DFT results

crystal & space group & system & theory & outward relaxation perpendicular to the vicinal surface relative to the bulk-terminated position [angstrom] & average relative bond-length change Δd/d$_{bulk}$ [%] & centre of the occupied d band (ε$_{d}$ − E$_{F}$) [eV] \\
\hline
cubic Ir & #225 & step-edge kink (close-packed B step with triangular microfacets) on the (111) facet, Ir atom with coordination number 6 (cutoff 3.25 Å) on the unreconstructed (9 11 5) vicinal surface, kink spacing 6.8 Å, terrace width 7.8 Å & DFT (PBEsol) & -0.17 & -3.4 & -2.76 \\